| Formula | Symmetry | System | Method | Remark | Result |
|---|---|---|---|---|---|
| CaGe4O9 | C2 | -1% biaxial strain in the (010) plane | PBE0-1/3 | - | theoretical VBM–CBM gap 6.8 eV |
| BaPtSn2 | R-3m | - | GGA-PBEsol | - | lowest optical-branch frequency at the BZ center (negative for an imaginary mode) 66.17 1/cm; ab-plane electron-phonon resistivity at 300 K 18.66 μΩ cm; phonon-limited resistivity along the c axis at 300 K 40.74 μΩ cm; electron-phonon coupling constant λ 0.350; electron mean free path at 300 K 9.233 nm |
| MnHgS2 | Pmc21 | - | r2SCAN+rVV10 | not the ground state | heat of formation -0.7 eV/atom |
| Mg2Zn2S3Te | Amm2 | - | HSE06 | without LO-TO splitting | highest Γ-point phonon frequency 381 1/cm |
| HfS (hafnium monosulfide) | I41md | -2% biaxial strain in the (001) plane | BEEF-vdW | without LO-TO splitting | highest Γ-point phonon frequency 359 1/cm |
| AgAlSiS4 | I-4 | - | LDA | - | volume 21 Å³ per atom |
| Cd2Zn4S3Se3 | P3m1 | +1% biaxial strain in the (10-10) plane | LDA | - | E_strain 1.443 meV/atom; direction-averaged in-plane stress σip (positive for tension) 1.169 GPa |
| AuSi | Immm | - | LDA | - | DOS near EF (about ±0.2 eV) 0.247 states/eV per atom; average Fermi velocity 7.103 10⁵ m/s |